F-decorated V_O near the interface between SiO₂ and the polar Al₀.₂₅Ga₀.₇₅N surfaces, interface 1, a-SiO₂ on the metal face of Al₀.₂₅Ga₀.₇₅N(0001), 1.0 Å into the SiO₂
functional: TASK
remark: one site in one model; shallow levels aren't counted
equilibrium charge state with E_F = E_VBM of Al₀.₂₅Ga₀.₇₅N: 1 e
most stable defect charge when the Fermi energy is at the bottom of the Al₀.₂₅Ga₀.₇₅N conduction band: -1 e